Computed values

Calculations on ZnHfN2(11-20) (#156) (4.8-Å-thick slab) with HSE06 hybrid DFT yield a computed energy gap of 2.67 eV.
With HSEsol, we obtain for the (001) surface of Pb8Te (I4/mmm) (10.0 Å film) a computed energy gap of 0.00 eV.
Calculations on ScCuOS (#166) with HISS yield a computed energy gap of 2.84 eV.
Calculations on K2MnI5 (#107) with HSE06 hybrid DFT yield a computed energy gap of 0.54 eV.
Calculations on the (010) surface of GeS2 (Fdd2) (9.4 Å film) with optB88-vdW yield a computed energy gap of 1.48 eV. In the lab, bulk GeS2 (phase not stated) shows a band gap of 3.4 eV.
With r2SCAN meta-GGA, we obtain for Ca2PtAs2(110) (#12) (7.9-Å-thick slab) a computed energy gap of 0.00 eV.
With HSE06 hybrid DFT, we obtain for Mg3Hf2(11-20) (#166) (9.5-Å-thick slab) a computed energy gap of 0.00 eV.
Calculations on a (010)-cut slab of Cu5Sb (t ≈ 8 Å, outermost Sb atoms replaced with As) with HISS yield a computed energy gap of 0.00 eV.
With SCAN+rVV10, we obtain for Bi3AsSe3O4 (#38) a computed energy gap of 0.67 eV.
With optPBE-vdW, we obtain for Sc2TaCo3 (#123) a computed energy gap of 0.00 eV.
With DFT (PBEsol), we obtain for RuPtNi2(100) (#119) (7.3-Å-thick slab) a computed energy gap of 0.00 eV.
With HISS, we obtain for a (010) film of Y2PtGa2 (about 8 Å thick (on the ordered crystal's own axes), with Al for the outermost Ga) a computed energy gap of 0.00 eV.